| Compound | Symmetry | Functional | Remark | Result |
|---|---|---|---|---|
| (112̄2) Mn₃W₂Si surface | P6₃/mmc | r²SCAN | - | workfunction 4.00 eV |
| M-neodymium orthoniobate | - | HSE06 | 4f levels left out | computed smallest valence-to-conduction band separation at the same k-point 5.36 eV |
| (0001) GaZnNb₄C₂ surface | P6̄m2 | r²SCAN | - | r²SCAN ΔE_ads(O) -2.695 eV |
| (011) calcium manganese oxide surface | Pnma | r2SCAN+U | - | surface formation energy 1.51 J/m2 |
| (001) Pd₅HfSi surface | P4/mmm | r²SCAN | - | workfunction 5.15 eV |
| Hf₆Sr₂₄O₃₅S | P1 | r²SCAN | - | magnetic moment 0.00 μ_B/atom |
| SrTe₂ | I4/mcm | rev-vdW-DF2 | - | magnetic moment 0.00 μ_B/atom |
| InSb₃Se₆ | P2₁/m | r²SCAN | - | modulus of rigidity 13 GPa; Young's modulus of elasticity 31 GPa |